Calculated properties

compound, space group, theory, remark, bulk elastic modulus [GPa]
Te2SbAsCl2, "Cm, #8", PET-MAD-S 1.6+D3(BJ) (machine-learned potential), -, 18
CoAs2O6, "P-31m, #162", GGA-PBEsol, -, 170
Pb2HfTiO6, "Fm-3m, #225", GGA-PBEsol, -, 186
C5H3At2N, "Fmm2, #42", r2SCAN+D3(BJ), -, 11
Mg2SnTe4, "I-42m, #121", HSE, -, 20
SmCoSn, "P4/nmm, #129", PET-OMat-S (machine-learned potential), -, 69
MgGe2, "R-3m, #166", PET-OMat-S (machine-learned potential), -, 48
NbCo2, C2/m, GGA-PBEsol, -, 242
TiTe5, "Cmmm, #65", MACE-MPA-0 (machine-learned potential), -, 43
GaBAl3O8, "Cm, #8", MACE-MPA-0 (machine-learned potential), -, 111
KWOsO6, P312, PET-OMat-S (machine-learned potential), -, 45
B6P3AsSb2, P3m1, GGA-PBEsol, -, 136
BaOsF6, "R-3m, #166", SevenNet-0 (machine-learned potential), -, 48
Rh2B3, P63/mmc, MACE-MPA-0 (machine-learned potential), doubtful: it relaxed to a cell whose proportions differ from the given one's by over 8%, 233
Cd2HgSe2Te, P3m1, GGA-PBEsol, -, 48
Cd2ZnSe3, "P3m1, #156", r²SCAN, -, 55
SrAg3Al2, "P6/mmm, #191", HSE, -, 66
Fe2CoPtNi2, "P4mm, #99", LDA, -, 247
TaNbPd4, "Cmmm, #65", MACE-MPA-0 (machine-learned potential), -, 208
Y2Pt6B, "Fm-3m, #225", PET-MAD-S 1.6 (machine-learned potential), doubtful: the cell is unstable against strain in DFT, 166
Ag7Si2, P-3m1, PET-OMat-S (machine-learned potential), -, 87
Y2NiZn, "P4/mmm, #123", HISS, -, 74
Hf2Mn, "I4/mmm, #139", GGA-PBEsol, -, 137
TiOI2, "R3m, #160", rev-vdW-DF2, -, 46